(1 0 0)-oriented Ca$_2$TaN$_3$ surface (Cmc2$_1$), terminated by Ca over N, from the bulk band edges / HSE / CBM depth below vacuum -0.45 eV
(0 0 1)-oriented tin(IV) pyrophosphate surface (P-1), terminated by O over PO, from the bulk band edges / r²SCAN / CBM depth below vacuum 3.59 eV
MgB7 (Imma), (110) surface, ending in half a plane of B over B, from the bulk band edges / r²SCAN / CBM depth below vacuum 3.42 eV
(1 0 0)-oriented YBO$_2$Se surface (Cmc2$_1$), terminated by YBO$_2$Se over YBO$_2$Se, from the bulk band edges / r²SCAN / CBM depth below vacuum 2.31 eV
NaCaAsO4 (Pnma), (100) surface, ending in Ca over 2 O, from the bulk band edges / HSE / CBM depth below vacuum 0.39 eV
(1 1 -3)-oriented Mg$_2$TeSe surface (Cm), terminated by Mg$_2$TeSe over Mg$_2$TeSe, from the bulk band edges / HSE / CBM depth below vacuum 3.24 eV
Tb3WO6(BO3) (P63), (10-10) surface, ending in O over O and O, from the bulk band edges / HSE (remark: 4f levels left out) / CBM depth below vacuum 3.88 eV
(2 0 -1)-oriented Cu$_2$(PO$_4$)F surface (C2/c), terminated by O over F, from the bulk band edges / r²SCAN / CBM depth below vacuum 6.92 eV
(0 1 0)-oriented low-temperature Ru$_2$Ge$_3$ surface, terminated by Ru over RuGe$_2$, from the bulk band edges / HSE / CBM depth below vacuum 3.78 eV
(0 0 1)-oriented lithium tetrachlorogallate surface (P2$_1$/c), terminated by 2 Cl over Li, from the bulk band edges / r²SCAN / CBM depth below vacuum 3.05 eV
(1 1 4)-oriented Hf$_3$ZrO$_8$ surface (I-42m), terminated by half a layer of O over half a layer of O and HfZr, from the bulk band edges / r²SCAN / CBM depth below vacuum 3.27 eV
SrS3 (P-421m), (001) surface, ending in 2 S over S, from the bulk band edges / r²SCAN / CBM depth below vacuum 4.35 eV
Sr2FeRuO6 (C2/m), (20-1) surface, ending in half a plane of Fe over SrO2, from the bulk band edges / HSE / CBM depth below vacuum 2.50 eV
LiTa3O8 (C2/c), (22-1) surface, ending in O over O, 2 O, O, O and LiTa3, from the bulk band edges / HSE / CBM depth below vacuum 3.80 eV
(2 1 0)-oriented yttrium pyrosilicate surface (Pnma), terminated by O over O and O, from the bulk band edges / r²SCAN / CBM depth below vacuum 2.09 eV
(1 1 -1)-oriented Cu$_2$HgGeSeS$_3$ surface (Cm), terminated by half a layer of Hg over S and Cu, from the bulk band edges / r²SCAN / CBM depth below vacuum 4.81 eV
(1 1 0)-oriented Ag$_2$CdSiSe$_2$S$_2$ surface (C2), terminated by half a layer of Cd over S, from the bulk band edges / HSE / CBM depth below vacuum 4.26 eV
(1 1 1)-oriented ruthenium diselenide surface (Pa-3), terminated by 3 Se over Se, from the bulk band edges / HSE / CBM depth below vacuum 5.28 eV
(0 0 1)-oriented thallium lead iodide surface (Cmcm), terminated by half a layer of TlI over I, from the bulk band edges / r2SCAN+rVV10 / CBM depth below vacuum 3.65 eV
(1 1 3)-oriented Ba$_3$Sc$_2$O$_5$S surface (P4/mmm), terminated by half a layer of Sc$_2$S over 2 O, from the bulk band edges / HSE / CBM depth below vacuum -0.44 eV
(0 1 0)-oriented CaCl2-type platinum dioxide surface, terminated by O over Pt, from the bulk band edges / r²SCAN / CBM depth below vacuum 6.37 eV
(0 1 0)-oriented DyP$_5$ surface (P2$_1$/m), terminated by half a layer of DyP over P, from the bulk band edges / r²SCAN (remark: 4f levels left out) / CBM depth below vacuum 4.50 eV
Ba2InAlSe5 (Cmc21), (010) surface, ending in In over Se, from the bulk band edges / HSE / CBM depth below vacuum 4.16 eV
(1 1 -1)-oriented zirconium nitride fluoride surface (P2$_1$/c), terminated by F over N, from the bulk band edges / HSE / CBM depth below vacuum 2.77 eV
(0 0 1)-oriented Egyptian blue surface (P4/ncc), terminated by half a layer of Ca over CuO$_4$, from the bulk band edges / HSE / CBM depth below vacuum 1.27 eV
(1 0 0)-oriented HgZn$_3$Se$_4$ surface (Pmn2$_1$), terminated by Se over 2 Zn, from the bulk band edges / HSE / CBM depth below vacuum 4.40 eV
(0 0 1)-oriented Cu$_2$UO$_2$(PO$_4$)$_2$ surface (C2/m), terminated by half a layer of Cu over O, from the bulk band edges / HSE / CBM depth below vacuum 4.25 eV
(0 1 0)-oriented Fe$_{11}$O$_{12}$ surface (P-1), terminated by Fe$_3$O$_4$ over Fe$_4$O$_3$, from the bulk band edges / r2SCAN+U / CBM depth below vacuum 3.20 eV
(1 1 0)-oriented CuC$_4$ONH$_7$Cl surface (C2/m), terminated by O over H, from the bulk band edges / HSE / CBM depth below vacuum 2.12 eV
(0 1 0)-oriented Cs$_2$CoO$_3$ surface (Cmce), terminated by Cs over O, from the bulk band edges / HSE / CBM depth below vacuum 1.12 eV
(1 0 1)-oriented MgZnTe$_2$ surface (I-42d), terminated by half a layer of Te over Mg, from the bulk band edges / HSE / CBM depth below vacuum 3.40 eV
(10-10)-oriented langasite-type La$_3$Ga$_5$HfO$_{14}$ surface, terminated by O over GaO, from the bulk band edges / HSE / CBM depth below vacuum 2.06 eV